Simulation summary

formula, symmetry, system, functional, vacuum work function [eV]
hexagonal Ti2Cu3Al(10-10) surface, "P6_3/mmc, hexagonal", t_film = 4.3 Å, r2SCAN, 3.98